Calculated properties

- Sb₄Sr₃Zn₂ (C2/m): r2SCAN+rVV10 Fermi-level DOS projected onto Sr 4d orbitals (per eV per Sr atom) 0.081, Fermi-level DOS projected onto Zn 3d orbitals (per eV per Zn atom) 0.003, Fermi-level DOS projected onto Sb 5s orbitals (per eV per Sb atom) 0.010, Fermi-level DOS projected onto Sb 5p orbitals (per eV per Sb atom) 0.15
- AlAu₄Ti (C2/m): r2SCAN Fermi-level DOS projected onto Ti 3d orbitals (per eV per Ti atom) 1.01, Fermi-level DOS projected onto Au 5d orbitals (per eV per Au atom) 0.046, Fermi-level DOS projected onto Al 3p orbitals (per eV per Al atom) 0.10
- Be₆Rh₅Zn (Immm): r2SCAN Fermi-level DOS projected onto Rh 4d orbitals (per eV per Rh atom) 0.33, Fermi-level DOS projected onto Zn 3d orbitals (per eV per Zn atom) 0.013
- FeSbZr₂ (P2₁/m): r2SCAN Fermi-level DOS projected onto Zr 4d orbitals (per eV per Zr atom) 0.76, Fermi-level DOS projected onto Fe 3d orbitals (per eV per Fe atom) 0.66, Fermi-level DOS projected onto Sb 5s orbitals (per eV per Sb atom) 0.015, Fermi-level DOS projected onto Sb 5p orbitals (per eV per Sb atom) 0.15
- In₂LaPd₄Sr (P-6m2): r2SCAN Fermi-level DOS projected onto Sr 4d orbitals (per eV per Sr atom) 0.37, Fermi-level DOS projected onto La 5d orbitals (per eV per La atom) 0.68, Fermi-level DOS projected onto La 4f orbitals (per eV per La atom) 0.062, Fermi-level DOS projected onto Pd 4d orbitals (per eV per Pd atom) 0.17, Fermi-level DOS projected onto In 5s orbitals (per eV per In atom) 0.053, Fermi-level DOS projected onto In 5p orbitals (per eV per In atom) 0.59
- CrNi₃Sb₄ (P-3m1): r2SCAN Fermi-level DOS projected onto Cr 3d orbitals (per eV per Cr atom) 0.52, Fermi-level DOS projected onto Ni 3d orbitals (per eV per Ni atom) 0.46, Fermi-level DOS projected onto Sb 5s orbitals (per eV per Sb atom) 0.067, Fermi-level DOS projected onto Sb 5p orbitals (per eV per Sb atom) 0.31
- CoIrSi₂Y (I-4m2): r2SCAN Fermi-level DOS projected onto Y 4d orbitals (per eV per Y atom) 0.51, Fermi-level DOS projected onto Co 3d orbitals (per eV per Co atom) 0.52, Fermi-level DOS projected onto Ir 5d orbitals (per eV per Ir atom) 0.27, Fermi-level DOS projected onto Si 3p orbitals (per eV per Si atom) 0.17
- Ga₄LaMn (Cmcm): r2SCAN Fermi-level DOS projected onto La 5d orbitals (per eV per La atom) 0.48, Fermi-level DOS projected onto La 4f orbitals (per eV per La atom) 0.12, Fermi-level DOS projected onto Mn 3d orbitals (per eV per Mn atom) 0.60, Fermi-level DOS projected onto Ga 4s orbitals (per eV per Ga atom) 0.056, Fermi-level DOS projected onto Ga 4p orbitals (per eV per Ga atom) 0.27
- CeGe₂Ir₂ (P4/nmm): r2SCAN Fermi-level DOS projected onto Ce 5d orbitals (per eV per Ce atom) 0.48, Fermi-level DOS projected onto Ce 4f orbitals (per eV per Ce atom) 1.58, Fermi-level DOS projected onto Ir 5d orbitals (per eV per Ir atom) 0.32, Fermi-level DOS projected onto Ge 4s orbitals (per eV per Ge atom) 0.026, Fermi-level DOS projected onto Ge 4p orbitals (per eV per Ge atom) 0.25
- AgCs₂F₆Pd (Fm-3m): r2SCAN Fermi-level DOS projected onto Ag 4d orbitals (per eV per Ag atom) 0.21, Fermi-level DOS projected onto Pd 4d orbitals (per eV per Pd atom) 0.64, Fermi-level DOS projected onto F 2p orbitals (per eV per F atom) 0.10
- B₂BeCr₂ (P4/mbm): r2SCAN Fermi-level DOS projected onto Cr 3d orbitals (per eV per Cr atom) 0.69, Fermi-level DOS projected onto B 2p orbitals (per eV per B atom) 0.041
- Nb2AuB2 (Cmmm): r2SCAN Fermi-level DOS projected onto Nb 4d orbitals (per eV per Nb atom) 0.69, Fermi-level DOS projected onto Au 5d orbitals (per eV per Au atom) 0.13, Fermi-level DOS projected onto B 2p orbitals (per eV per B atom) 0.059
- AgCa₂Zn₂ (C2/c): r2SCAN Fermi-level DOS projected onto Ca 3d orbitals (per eV per Ca atom) 0.75, Fermi-level DOS projected onto Ag 4d orbitals (per eV per Ag atom) 0.038, Fermi-level DOS projected onto Zn 3d orbitals (per eV per Zn atom) 0.007
- BiMnZr₄ (Pnma): r2SCAN Fermi-level DOS projected onto Zr 4d orbitals (per eV per Zr atom) 0.67, Fermi-level DOS projected onto Mn 3d orbitals (per eV per Mn atom) 0.32, Fermi-level DOS projected onto Bi 6s orbitals (per eV per Bi atom) 0.009, Fermi-level DOS projected onto Bi 6p orbitals (per eV per Bi atom) 0.068
- Mo₂PtRh₆ (C2/m): r2SCAN Fermi-level DOS projected onto Mo 4d orbitals (per eV per Mo atom) 0.89, Fermi-level DOS projected onto Rh 4d orbitals (per eV per Rh atom) 0.82, Fermi-level DOS projected onto Pt 5d orbitals (per eV per Pt atom) 0.67
- Ag₃Mg₂ (I4/mmm): r2SCAN Fermi-level DOS projected onto Ag 4d orbitals (per eV per Ag atom) 0.028
- B₂CaPt₅ (Immm): r2SCAN Fermi-level DOS projected onto Ca 3d orbitals (per eV per Ca atom) 0.10, Fermi-level DOS projected onto Pt 5d orbitals (per eV per Pt atom) 0.28, Fermi-level DOS projected onto B 2p orbitals (per eV per B atom) 0.20
- Ti8Nb2Rh (C2/m): r2SCAN Fermi-level DOS projected onto Ti 3d orbitals (per eV per Ti atom) 0.99, Fermi-level DOS projected onto Nb 4d orbitals (per eV per Nb atom) 0.69, Fermi-level DOS projected onto Rh 4d orbitals (per eV per Rh atom) 0.19
- PdCu4Au (F-43m): r2SCAN Fermi-level DOS projected onto Pd 4d orbitals (per eV per Pd atom) 0.47, Fermi-level DOS projected onto Cu 3d orbitals (per eV per Cu atom) 0.13, Fermi-level DOS projected onto Au 5d orbitals (per eV per Au atom) 0.16
- CoIr₃ (P-6m2): r2SCAN Fermi-level DOS projected onto Co 3d orbitals (per eV per Co atom) 0.82, Fermi-level DOS projected onto Ir 5d orbitals (per eV per Ir atom) 0.86
- B₁₀Ni₁₉Tb₃ (C2/m): r2SCAN Fermi-level DOS projected onto Tb 5d orbitals (per eV per Tb atom) 0.33, Fermi-level DOS projected onto Ni 3d orbitals (per eV per Ni atom) 0.60, Fermi-level DOS projected onto B 2p orbitals (per eV per B atom) 0.28
- Au₂Pb (Fd-3m): r2SCAN Fermi-level DOS projected onto Au 5d orbitals (per eV per Au atom) 0.039, Fermi-level DOS projected onto Pb 6s orbitals (per eV per Pb atom) 0.043, Fermi-level DOS projected onto Pb 6p orbitals (per eV per Pb atom) 0.22
- Co₂CrIr (Ama2): r2SCAN Fermi-level DOS projected onto Cr 3d orbitals (per eV per Cr atom) 0.59, Fermi-level DOS projected onto Co 3d orbitals (per eV per Co atom) 0.63, Fermi-level DOS projected onto Ir 5d orbitals (per eV per Ir atom) 0.35
- Zr5Al (P4/mmm): r2SCAN Fermi-level DOS projected onto Zr 4d orbitals (per eV per Zr atom) 1.06, Fermi-level DOS projected onto Al 3p orbitals (per eV per Al atom) 0.28